First-principles data

At the r2SCAN meta-GGA level, Al on a lattice site neighboring O in an interstitial position in diamond cubic silicon (Fd-3m, No. 227) (charge -1) (remark: such values missed their lab check; one k-point can split like atoms by about 0.3 eV; the frozen core may make Si's shifts 10 to 20% too large) shows an initial-state Si 2p core-level binding energy shift relative to the pristine crystal for an atom 2.4 Å from the defect center of -0.35 eV, an initial-state Si 2p core-level binding energy shift relative to the pristine crystal for an atom 2.5 Å from the defect center of -1.05 eV, an initial-state Si 2p core-level binding-energy shift relative to the perfect crystal, averaged over 2 atoms 2.8 Å from the defect center of -0.98 eV, an initial-state chemical shift of the silicon 2p binding energy with respect to the defect-free host, averaged over 2 atoms 3.7 Å from the defect centre (3rd of 3 environments at that distance in descending order of value) of -0.49 eV, a Si 2p BE shift vs. defect-free bulk in the initial-state approximation (single atom 3.7 Å from the defect centre, 2nd highest in value of 3 environments at this distance) of -0.40 eV and a mean initial-state Si 2p core-level shift (ΔBE) from the perfect lattice for 2 atoms in the shell 3.7 Å from the defect center, highest in value of the shell's 3 environments of -0.29 eV.

According to r2SCAN meta-GGA, Sn on the Si site neighboring Cu in an interstitial position in low quartz (silicon dioxide) (charge +1) (remark: such values missed their lab check) has a Si 2p binding energy shift from the defect-free crystal in the initial-state approximation, for one atom 4.1 Å from the defect centre (lower value of 2 site types at this distance) of 0.59 eV and a Si 2p BE(defective) − BE(pristine), initial state only, single atom, higher-valued of 2 kinds of site at 4.1 Å from the defect centre of 1.18 eV.

At the r2SCAN meta-GGA level, Ru in an interstitial position in 4H-silicon carbide (4H polytype, charge +2) (remark: such values missed their lab check; the frozen core may make Si's shifts 10 to 20% too large) shows an initial-state Si 2p core-level binding-energy shift relative to the perfect crystal, averaged over 3 atoms 2.2 Å from the defect center of 1.54 eV, an initial-state Si 2p core-level binding-energy shift relative to the perfect crystal, averaged over 3 atoms 2.6 Å from the defect center of 1.03 eV and an initial-state Si 2p core-level binding-energy shift relative to the perfect crystal, averaged over 3 atoms 3.6 Å from the defect center of 0.73 eV.

At the r2SCAN meta-GGA level, a N interstitial in beta-silicon nitride (charge -1, on the N site with 3 Si at 1.73 to 1.74 Å) (remark: such values missed their lab check; the frozen core may make Si's shifts 10 to 20% too large) shows an initial-state Si 2p core-level binding energy shift relative to the pristine crystal for an atom 4.0 Å from the defect center of -0.76 eV.